Crystal & Symmetry & Theory & Remark & Enthalpy of mixing ΔH$_{mix}$ from the R$\bar{3}$m end members InBiO$_2$ and InSbO$_2$ [meV atom⁻¹] \\
\hline
In4Bi3SbO8 & R-3m & HSEsol & doubtful: it includes the strain energy of another functional's geometry & -3.829 \\